Calculated properties

We ran DFT (r2SCAN) on O at an interstitial site near the interface between (001)-oriented silicon and its SiO$_2$ overlayer in model 3 (2.4 Å into the amorphous SiO2 from interface 1, bonded to 2 Si at charge 0, bonded to 2 Si at charge -2, Fermi level at the VBM of Si, against O2 molecules) (remark: one site in one model; its depth differs with its charge; not checked against measurements) and found that its E$_{form}$(q = -2) is 1.93 eV. When interstitial hydrogen in amorphous indium aluminum zinc oxide (In:Al:Zn = 3:1:2) (mean over 7 sites with 3 In around the hydroxyl's O, Fermi level at the conduction band minimum, against ½H2) is calculated with hybrid DFT (HSE06) (remark: a learned potential made the glass; not checked against measurements), the E$_{form}$, charge state +1 is -0.74 eV. We ran RPBE//rev-vdW-DF2 on Ni(PF$_3$) adspecies on the Al termination of Ni$_2$Al$_3$(10$\bar{1}$1) (remark: the same calculation in rev-vdW-DF2 missed its lab check) and found that its formation energy taking Ni(s), HF(g), PH$_3$(g) and H$_2$(g) as the reference states is -2.42 eV. When atomic H adsorbed on Si-terminated tetragonal WSi2(112) precovered with 7.2 Si per nm² (1.24 nm² cell) is calculated with optB88-vdW//rev-vdW-DF2 (remark: the same calculation in rev-vdW-DF2 missed its lab check on clean surfaces; the surface itself rearranges; an adsorbed state may be short-lived), the formation energy relative to H$_2$(g) is -0.39 eV and the coverage-induced change in adsorption energy from the clean surface (positive if weaker) is 0.19 eV. We ran DFT (r2SCAN) on a C vacancy near the SiO$_2$ interface on both polar faces of 4H-SiC (model 3) (3.2 Å into the 4H-SiC from interface 2, the C face, (000-1), of 4H-SiC against SiO2, at a site bonded to 4 Si, Fermi level at the VBM of 4H-SiC, against graphite) (remark: one site in one model; the carrier is trapped on other atoms nearby; involves a charge that breaks a bond of the interface's own; not checked against measurements) and found that its E$_{form}$(q = -1) is 6.61 eV and its E$_{form}$(q = -2) is 8.75 eV. We ran optB88-vdW//rev-vdW-DF2 on SiH3SiH2SiH2 adsorbed on Si-terminated HfSi(210) (axes b < c < a) (remark: the same calculation in rev-vdW-DF2 missed its lab check; an adsorbate has partly split) and found that its formation energy referenced to gas-phase SiH$_4$ and H$_2$ is -2.14 eV. We ran hybrid DFT (HSE06) on As on Al's site near the interface of Al2O3 on cation-terminated In0.5Ga0.5As(001) (3.2 Å into the amorphous Al2O3 from interface 1, the upper cation-terminated (001) face of In0.5Ga0.5As against Al2O3, at a site bonded to 4 O, Fermi level at the VBM of In0.5Ga0.5As, against grey As and fcc Al) (remark: one site in one model; a hybrid's energy for a metal is a doubtful reference; not checked against measurements) and found that its E$_{form}$(q = +2) is 5.85 eV and its E$_{form}$(q = +1) is 6.86 eV. When interstitial F near the interface of amorphous HfO2 on amorphous InGaZn4O7 (0.4 Å into the amorphous InGaZn4O7 from interface 2, bonded to 2 Hf at charge +1, bonded to 1 Hf at charge -1, Fermi level at the VBM of amorphous InGaZn4O7, against F2 molecules) is calculated with HISS (remark: one site in one model; includes a wider rearrangement of the stack; the defect moves or rebonds away from this site; not checked against measurements), the E$_{form}$(q = +1) is -3.66 eV. When Cl_O in amorphous Ga-Zn oxide (Ga:Zn = 1:1) (at an O site originally bonded to Ga at 1.86 Å, Ga at 1.87 Å, Zn at 1.93 Å, Fermi level at the conduction band minimum, against ½Cl2 and ½O2) is calculated with DFT (r2SCAN) (remark: a learned potential made the glass; not checked against measurements; one site in one model; in a larger cell the conduction band may take its electrons; the ion has left its site, so it's more like an interstitial near a neutral vacancy), the E$_{form}$, charge state -1 is 2.60 eV. When SiCl2I adsorbed on Ni/Si-terminated NiSi(010) (axes b < a < c) is calculated with rev-vdW-DF2 (remark: this method missed its lab check), the energy of formation from HCl(g), SiH$_4$(g), HI(g) and H$_2$(g) is -3.62 eV. When cyclo[CCHCHCHCH] adsorbed on Ni-terminated δ-Ni2Si(100) (axes b < a < c) precovered with 15.3 Si per nm² (1.05 nm² cell) is calculated with rev-vdW-DF2 (remark: this method missed its lab check on clean surfaces), the formation energy referenced to gas-phase CH$_4$ and H$_2$ is 5.62 eV and the coverage-induced change in adsorption energy from the clean surface (positive if weaker) is 0.21 eV. When atomic H adsorbed on Al/Ni-terminated NiAl(110) precovered with 14.9 H per nm² (0.94 nm² cell) is calculated with optB88-vdW//rev-vdW-DF2 (remark: the same calculation in rev-vdW-DF2 missed its lab check on clean surfaces; the layer rearranges into a higher form than its reference, and a lower one may exist), the formation energy relative to H$_2$(g) is -0.08 eV and the coverage-induced change in adsorption energy from the clean surface (positive if weaker) is 0.17 eV. When V_Mo near the a-HfO$_2$/1L-MoS$_2$ interface (3.0 Å into the monolayer MoS2 from interface 1, at a site bonded to 6 S, Fermi level at the VBM of monolayer MoS2, against bcc Mo) is calculated with r2SCAN+rVV10 (remark: one site in one model; includes a wider rearrangement of the stack; the carrier is trapped on other atoms nearby; not converged with the cell's size; not checked against measurements), the E$_{form}$(q = +3) is 4.48 eV, the E$_{form}$(q = +1) is 5.81 eV and the E$_{form}$(q = 0) is 6.98 eV. We ran r2SCAN+rVV10//rev-vdW-DF2 on CCC on Al/Cu-terminated θ-CuAl$_2$(101) (remark: the same calculation in rev-vdW-DF2 missed its lab check; the surface itself rearranges) and found that its formation energy referenced to gas-phase CH$_4$ and H$_2$ is 6.38 eV. When H interstitial near the amorphous HfO$_2$/amorphous Al$_2$O$_3$ interface (5.8 Å into the amorphous HfO2 from interface 1, bonded to 1 O at charge +1, bonded to 3 Hf at charge -1, Fermi level at the VBM of amorphous HfO2, against H2 molecules) is calculated with HISS (remark: one site in one model; its depth differs with its charge; not checked against measurements), the E$_{form}$(q = -1) is 5.51 eV. We ran r2SCAN+rVV10//rev-vdW-DF2 on cyclo[CH(SiCl2)CHCHCHCH] adsorbed on Si/Ti-terminated Ti5Si3(0001) (remark: the same calculation in rev-vdW-DF2 missed its lab check; run without spin, with rev-vdW-DF2's change with spin added; the program warned about an electronic state; some starts fell apart, so it may be short-lived) and found that its energy of formation from HCl(g), SiH$_4$(g), CH$_4$(g) and H$_2$(g) is 1.82 eV.